Simulation summary

r²SCAN predicts that VGeO$_4$ in I4$_1$md has a net magnetic moment of 0.17 μB/atom.
r²SCAN predicts that a (110) film of RhCo (about 9 Å thick ({100} on the underlying cubic axes), with Al for the outermost Co) has a net magnetic moment of 0.90 μB/atom.
HSE predicts that Co$_8$FeRu$_5$Ni$_2$ in I$\bar{4}$2m has a net magnetic moment of 1.66 μB/atom.
r²SCAN+rVV10 gives the (0001) surface of FeCuO3 in R-3 (18.2 Å film) (remark: not the ground state) a net magnetic moment of 0.60 μB/atom.
r²SCAN predicts that a thin film exposing the (110) face of NbPdZn$_2$ (slab thickness of about 8 Å, indexed in the ordered cell, Nb atoms nearest the surface replaced with Ti) has a net magnetic moment of 0.22 μB/atom.
BLYP predicts that Ca$_2$CoNiO$_2$ in I$\bar{4}$2m has a net magnetic moment of 0.17 μB/atom.
PBEsol+SOC predicts that the (110) surface plane of MnCo$_3$Ga$_4$ in P4/mmm (film thickness 3.9 Å) has a net magnetic moment of 0.74 μB/atom.
GGA-PBEsol gives the (110) surface plane of MnCo$_3$Al$_4$ in P4/mmm (film thickness 6.0 Å) a net magnetic moment of 0.39 μB/atom.